Simulation summary

cubic CaSiO3 perovskite (Pm-3m), Sb substituting for Ca, 1 in 8 by hybrid DFT (HSE06) => M_tot per cell 1 μB, largest atomic spin magnetic moment 0.692 μB